Computed values

| Formula | Space group | Method | Remark | Mixing energy relative to ScAl$_3$O$_6$ and ScIn$_3$O$_6$ in the Cm structure [meV per atom] |
|---|---|---|---|---|
| ScAlIn2O6 | Cm | SCAN | doubtful: the cell and its end members may not have kept one structure | 56.12 |